Simulation summary

Zr3Te2 in I4/mmm; PET-OMAD-S (machine-learned potential) (remark: doubtful: it includes the strain energy of another functional's geometry); ΔEf -0.74 eV/atom
orthorhombic In2GaSb3 in Imm2, no. 44; PBEsol; ΔEf -0.08 eV/atom
monoclinic Cd3Te2Se in Cm, no. 8; r²SCAN; ΔEf -0.62 eV/atom
Sn5Pb4Si in R3m; MACE-MPA-0 (machine-learned potential); ΔEf 0.19 eV/atom
tetragonal MgSc2CSb in P4/mmm, no. 123; PBEsol; ΔEf -0.66 eV/atom
tetragonal Ru2Ni4AlGe5 in I4/mmm, no. 139; SOGGA; ΔEf -0.32 eV/atom
triclinic SnPbAuI7 in P1, no. 1; LDA (remark: doubtful: it includes the strain energy of another functional's geometry); ΔEf -0.67 eV/atom
rhombohedral KZn2BO3Cl2 in R32, no. 155; HSE06; ΔEf -1.97 eV/atom